Simulation summary

Crystal, Symmetry, Case, Theory, Remark, "Classical barrier to hole trapping by the defect in charge state +1, from configuration-coordinate curves [eV]", "Nonradiative hole capture barrier in the Marcus approximation, charge state +1 before capture [eV]"
monoclinic HfO2, P21/c, "Nb on Hf's site next to a vacancy of O, on the O site with 3 Hf neighbours at a mean 2.08 Å, net spin 1 μB at charge +2 and 0 μB at charge +1", DD-r²SCAN, "a lower electronic state was found; the host also self-traps holes; such barriers missed their lab check, and real ones can be far lower", 2.30, 2.08